First-principles data

With optB88-vdW//rev-vdW-DF2, we obtain for the bond-breaking step CH₃OH* → CH₃* + OH* on Ir(111) with a pre-adsorbed (Cp) layer of 1.9 nm⁻² (slab cell with a surface area of 1.61 nm²) (remark: the same calculation in rev-vdW-DF2 missed its lab check on clean surfaces' barriers; the layer has a lower arrangement that the search missed) an activation barrier from the adsorbed reactant of 1.86 eV, a reverse activation barrier from the separately adsorbed products of 2.05 eV and an energy of the transition state relative to the gas-phase reactant of 1.23 eV.